1. NbWNi2Ge2 [Pmn21]: DFT (LDA) (remark: doubtful: it includes the strain energy of another functional's geometry) ΔH_mix relative to NbNiGe (Pnma) and WNiGe (Pnma) -11.70 meV atom⁻¹